F5 H2 K2 Mn1 O1 in P2$_{1}$/m, #11, V$_{\mathrm{O}}^{0}$ center, 44-atom cell | DFT-PBEsol (remark: not the ground state) | mean outward shift of the defect site's first shell of neighbours: -0.583 Å | largest shift of a host atom: 0.617 Å
Ir2 Pd1 Y3 in Cmmm, #65 | PET-OMat-S (machine-learned potential) | shear modulus (Hill average): 39.43 GPa | Young's modulus (Hill average): 105.9 GPa | Poisson's ratio (Hill average): 0.342
SnGe4SSe4 in R3m, Pb substituting for Sn, 1 in 4 | DFT-HSE06 | substitution energy: -0.33 eV
Mo3 Ni1 in Pm$\bar{3}$n, #223, Co$_{\mathrm{Ni}}$ center, 1 in 8 | SevenNet-l3i5 (machine-learned potential) | substitution energy: 0.31 eV
(100) Ba4 La1 O5 surface in I4, #79, 12.8 Å film | HSEsol | calculated band gap: 0.00 eV
(10$\bar{1}$0) Al1 Cu5 surface in P$\bar{6}$2m, #189, 3.8 Å film | vdW-DF3-opt2 | density of states within about 0.2 eV of the Fermi level: 0.336 states/eV per atom
Ni1 Pt2 Si3 Ti3 in P3m1, #156 | DFT-HSE06 | lattice constant a: 4.066 Å | lattice constant c: 9.963 Å
Mo1 Pt3 Ru3 Ta1 in P$\bar{6}$m2, #187 | DFT-HSE06 | density of states within about 0.4 eV of the Fermi level: 0.452 states/eV per atom
S1 Sn1 in Cmc2$_{1}$, #36, 2D slab, 3 layers | r2SCAN+rVV10 | electron affinity: 3.39 eV [lab value: S1 Sn1 (Pnma): electron affinity 3.65 eV (single crystal, 300 K, XPS and IPES)]
VPd9Zn2 in P4/mmm, neutral Zn vacancy, 48-atom cell | DFT-HSE06 | density of states within about 0.4 eV of the Fermi level: 0.644 states/eV per atom
Ga1 Mg6 Sn1 in P4/mmm, #123, V$_{\mathrm{Mg}}^{0}$ center (next to 4 Ga and 8 Mg), 32-atom cell, from the pure elements | DFT (LDA) | formation energy: 0.60 eV
Ga4 Ge2 Sc3 in P$\bar{6}$2m, #189 | DFT-PBEsol | bulk modulus: 88 GPa
(110) Ru5 Si4 Ti1 surface in P4/mmm, #123, 8.3 Å film | r2SCAN+SOC | density of states within about 0.2 eV of the Fermi level: 0.396 states/eV per atom
Cs2NbSeCl5 in I4mm, (100) surface, 14.6 Å film | DFT-HSE06 | mean distance to the nearest neighbour: 2.672 Å | distance between the film's outermost nuclei: 14.53 Å | shortest distance between two atoms: 2.313 Å
NaAlP2S6 in Fdd2, neutral Li interstitial, 40-atom cell, from the pure elements | DFT-HSE06 (remark: doubtful: it includes the strain energy of another functional's geometry) | formation energy: -0.02 eV
(11$\bar{2}$0) F6 Li1 Rb1 Rh1 surface in P312, #149, 10.5 Å film | DFT-r2SCAN | ionization potential: 6.98 eV
(110) Ga3 Ir2 Pd1 surface in P4/mmm, #123, 8.2 Å film | r2SCAN+D3(BJ)+SOC | work function: 4.95 eV
Al1 Ga3 In4 Sb8 in Pm, #6, Hg$_{\mathrm{Ga}}$ center (site 1 of 3), 1 in 6 | BEEF-vdW (remark: doubtful: it includes the strain energy of another functional's geometry) | substitution energy: 0.98 eV
RuCoAl2 in Cmmm | DFT-r2SCAN | elastic Debye temperature: 600.4 K
Mg3La3Ir2Au in P31m, neutral Mg interstitial, 27-atom cell | DFT-HSE06 | density of states within about 0.4 eV of the Fermi level: 0.519 states/eV per atom
(100) Ag1 Sn1 Te3 Y1 surface in P2$_{1}$/m, #11, 8.5 Å film | HISS+SOC | calculated smallest direct gap: 1.154 eV
As1 Au1 Ca2 O6 in C2/m, #12 | DFT (LDA) (remark: doubtful: it includes the strain energy of another functional's geometry) | formation energy: -2.14 eV/atom
Ag4 Al3 Sr2 Zn1 in P$\bar{4}$m2, #115, V$_{\mathrm{Al}}^{0}$ center (5-fold site), 40-atom cell, from the pure elements | DFT-HSE06 (remark: doubtful: it includes the strain energy of another functional's geometry) | formation energy: 0.51 eV
MnGaSn, (001) film, about 12 Å thick, with Zn for the outermost Sn | PBEsol+DMFT | largest lasting moment of a d shell in the paramagnet: 2.235 μB | largest instantaneous moment of a d shell: 2.781 μB
ScCoP in Pnma, neutral H interstitial, 24-atom cell | DFT-r2SCAN | largest shift of a host atom: 0.096 Å
Co1 Fe2 Mn2 Ni1 Pd2 in Fmmm, #69 | DFT-r2SCAN (remark: doubtful: it includes the strain energy of another functional's geometry) | energy of mixing from Fe4CoPd2Ni and Mn4CoPd2Ni in the I4/mmm structure: 77.72 meV/atom
(10$\bar{1}$0) Co2 Ir2 Ru1 surface in P$\bar{3}$m1, #164, 9.2 Å film | DFT (LDA) | work function: 4.82 eV
Ba3Pd2Zn4 in C2/m, (110) surface, 8.3 Å film | MVS | density of states within about 0.2 eV of the Fermi level: 0.605 states/eV per atom
ZrSc2Sn in P4/mmm | DFT-r2SCAN | density: 5.532 g/cm³ | mean distance to the nearest neighbour: 3.158 Å | mean distance from Sc to its 12 nearest neighbours: 3.169 Å | mean distance from Zr to its 12 nearest neighbours: 3.169 Å
(100) As1 Ir1 Sb1 surface in P2$_{1}$/c, #14, 11.6 Å film | DFT-HSE06 | calculated smallest direct gap: 0.510 eV
Zr2NiGeSi in C2/m | SevenNet-l3i5 (machine-learned potential) | shear modulus (Hill average): 66.19 GPa | Young's modulus (Hill average): 173.1 GPa | highest zone-centre vibration of the computed cell: 386.8 cm⁻¹ | Poisson's ratio (Hill average): 0.307 | longitudinal speed of sound in a polycrystal: 5.894 km/s | transverse speed of sound in a polycrystal: 3.109 km/s
Ru2CoNi3Al6 in P3m1 | vdW-DF2 | density of states within about 0.4 eV of the Fermi level: 0.487 states/eV per atom